Calculated properties

Crystal & Symmetry & Functional & Remark & net magnetic moment μ [μB per atom] \\
\hline
Tl$_{2}$Zn$_{3}$S$_{4}$ (thallium zinc sulfide) & Ibam & r2SCAN+rVV10 & - & 0.00 \\
La$_{4}$Ga$_{6}$O$_{15}$ (lanthanum gallium oxide) & Ima2 & r2SCAN & - & 0.00 \\
CaB2C2 & I4/mcm & r2SCAN & - & 0.00 \\
CaO (calcium oxide) & P6$_{3}$/mmc & r2SCAN & - & 0.00 \\
intermetallic PmPd$_{4}$Hg & F-43m & r2SCAN & 4f moments left out & 0.00 \\
TlV$_{3}$O$_{8}$ (thallium vanadium oxide) & P2$_{1}$/m & r2SCAN & - & 0.00 \\
CaMgCoH$_{6}$ (calcium magnesium cobalt hydride) & P4/nmm & r2SCAN & - & 0.00 \\
ScSbSe3 & P63/m & r2SCAN+rVV10 & - & 0.00 \\
ordered Pb$_{2}$Hf$_{0.5}$Ti$_{0.5}$O$_{4}$ & P-4b2 & HSE06 & - & 0.00 \\
DyGaSb$_{2}$ (dysprosium gallium antimonide) & C222$_{1}$ & r2SCAN+rVV10 & 4f moments left out & 0.00 \\
P$_{2}$Sc$_{3}$Te & P-3m1 & r2SCAN+rVV10 & - & 0.00 \\
Au3SbO4 & I-42m & r2SCAN & - & 0.00 \\
Ca4MgNi & F-43m & r2SCAN & - & 0.00 \\
LuScAl2O6 & P21/m & r2SCAN & - & 0.00 \\
Br$_{2}$Ca$_{2}$FH & P-4m2 & r2SCAN & - & 0.00 \\
InIrS$_{3}$ (indium iridium sulfide) & R-3 & r2SCAN+rVV10 & - & 0.00 \\
CaAg$_{2}$Si$_{2}$ (calcium silver silicide) & P4/nmm & r2SCAN & - & 0.00 \\
HfWRe$_{2}$N$_{6}$ (hafnium tungsten rhenium nitride) & Cmcm & r2SCAN & - & 0.00 \\
intermetallic NbAl & P4/mmm & r2SCAN & - & 0.00 \\
NaLa2BiSeS & P3m1 & rev-vdW-DF2 & - & 0.00 \\
LiHf$_{4}$S$_{7}$ (lithium hafnium sulfide) & R3m & r2SCAN+rVV10 & - & 0.00 \\
AlIr$_{2}$V$_{3}$O$_{12}$ (aluminum iridium vanadium oxide) & Imm2 & r2SCAN+U & - & 0.00 \\
Cs3Au7 & Cmmm & r2SCAN+rVV10 & - & 0.00 \\
intermetallic Na$_{2}$Ca$_{2}$Bi$_{3}$ & I2$_{1}$3 & r2SCAN & - & 0.00 \\